Heusler Pd2MnAl (Fm-3m) / r²SCAN / second-order elastic constant C11 171 GPa / second-order elastic constant C12 146 GPa / second-order elastic constant C44 83.4 GPa
cubic VIr7 (Fm-3m) / r²SCAN / second-order elastic constant C11 599 GPa / second-order elastic constant C12 235 GPa / second-order elastic constant C44 286 GPa